DFT results

When the H3O⁺-promoted hydrolysis of the Si–N bond of the Si3N4 model cluster Si(NHSiH3)2(NH2)-NHSiH3 in water (3 further explicit waters, etchant at 1 mol/L, associative path) is calculated with PBE0-D3(BJ)/SMD//B3LYP-D4 (remark: this method missed its lab check; in ωB97M-V/SMD it lies below a neighboring minimum, so is no barrier from that side), the Gibbs free energy of TS3 (2 H transfers) relative to the separated reactants at 25 °C is 9.5 kJ mol⁻¹.
We ran PBE0-D3(BJ)/SMD//B3LYP-D4 on the aqueous Al(OH)2(H2O)-PH2 + HCl reaction (Al–P cleavage, AlP cluster model) (3 further explicit waters, etchant at 1 mol/L, its parts already together, a path on which the metal first binds the new group) (remark: this method missed its lab check; in ωB97M-V/SMD it lies below a neighboring minimum, so is no barrier from that side; includes the metal's uptake of water; the metal may hold too few waters) and found that its ΔG(separated reactants → Al-P cleavage TS3) at 25 °C is -64.8 kJ mol⁻¹.
When the aqueous cleavage of the Si-Si bond of Si(OH)3-SiH2PH2 (a cluster model of phosphorus-doped silicon) by HF2⁻ (3 further explicit waters, etchant at 1 mol/L, associative path) is calculated with PBE0-D3(BJ)/SMD//B3LYP-D4 (remark: this method missed its lab check; in ωB97M-V/SMD it lies below a neighboring minimum, so is no barrier from that side), the Gibbs free energy change at 25 °C from the isolated reactants to the third transition state (transfer of hydrogen) is 28.6 kJ mol⁻¹.
When the reaction of the OH⁻ anion with SiF3–OSiH3 (model compound for SiO2) that cleaves the Si–O linkage in water (4 further explicit waters, etchant at 1 mol/L, associative path) is calculated with LC-ωPBE-D3(BJ)/SMD//B3LYP-D4 (remark: this method missed its lab check; in ωB97M-V/SMD it lies below a neighboring minimum, so is no barrier from that side), the Gibbs free energy of TS3 (2 H transfers) relative to the separated reactants at 25 °C is -20.2 kJ mol⁻¹ and the Gibbs free energy of the fourth transition state (H transfer) relative to the separated reactants at 25 °C is -23.9 kJ mol⁻¹.
We ran ωB97M-V/C-PCM//B3LYP-D4 on the aqueous cleavage of the Si-O bond of Si(OH)2F-OSiH3 (a cluster model of SiO2) by HF (4 further explicit waters, etchant at 1 mol/L, associative path) (remark: this method missed its lab check; in ωB97M-V/SMD it lies below a neighboring minimum, so is no barrier from that side) and found that its ΔG(separated reactants → Si-O cleavage TS3) at 25 °C is 38.4 kJ mol⁻¹.
When the breaking of the Si-N bond by H2F3⁻(aq) in SiN_x modeled as the cluster Si(NH2)2(OH)-N(SiH3)2 (3 further explicit waters, etchant at 1 mol/L, associative path) is calculated with LC-ωPBE-D3(BJ)/SMD//B3LYP-D4 (remark: this method missed its lab check; the vibrations don't confirm a saddle), the Gibbs free energy of TS3 (Si-F bond formation) relative to the separated reactants at 25 °C is -23.2 kJ mol⁻¹.
When the aqueous cleavage of the Si-O bond of Si(OH)3-OB(OH)2 (a cluster model of borosilicate glass) by HF with H3PO4 (3 further explicit waters, etchant at 1 mol/L, its parts already together, associative path) is calculated with ωB97M-V/SMD//B3LYP-D4 (remark: this method missed its lab check; in ωB97M-V/SMD it lies below a neighboring minimum, so is no barrier from that side), the Gibbs free energy change at 25 °C from the isolated reactants to the third transition state (transfer of hydrogen) is 17.9 kJ mol⁻¹ and the TS4 Gibbs energy ΔG referenced to the separate reactants at 25 °C (Si–O bond rupture) is 19.8 kJ mol⁻¹.
We ran ωB97M-V/C-PCM//B3LYP-D4 on the aqueous cleavage of the Sn-O bond of Sn(OH)3-OSn(OH)3 (a cluster model of SnO2) by HF (6 further explicit waters, etchant at 1 mol/L, a path on which the metal first binds the new group) (remark: this method missed its lab check; the vibrations don't confirm a saddle; includes the metal's uptake of water; the metal may hold too few waters; forms with a further bridge, which can be much lower, were left out) and found that its ΔG(separated reactants → Sn-O cleavage TS3) at 25 °C is -103.5 kJ mol⁻¹.
When the splitting of Si(OH)F2-OH at its Si-O bond by HF2⁻ dissolved in water (3 further explicit waters, etchant at 1 mol/L, associative path) is calculated with ωB97M-V/SMD//B3LYP-D4 (remark: this method missed its lab check), the ΔG(separated reactants → Si-O cleavage TS3) at 25 °C is 20.6 kJ mol⁻¹ and the G(product complex) − G(separated reactants) at 25 °C is -24.7 kJ mol⁻¹.